Computed values

formula; space group; system; functional; remark; result
MgAl2; Cmcm; (100) slab, 4.2 Å film; r²SCAN; -; electron work function 3.91 eV
RuPd4AlI2; I4/mmm; neutral vacancy on the iodine sublattice, 32-atom cell; PBE+D3(BJ); -; DOS within ~0.4 eV of EF 0.755 states/eV per atom
WN; P6_3mc; neutral oxygen interstitial, 36-atom cell, N-rich; PBE; -; defect formation energy -1.03 eV
ordered Ga0.25Al0.75N; P3m1; neutral aluminum interstitial, 32-atom cell, from the pure elements; optB88-vdW; doubtful: it includes the strain energy of another functional's geometry; defect formation energy 8.15 eV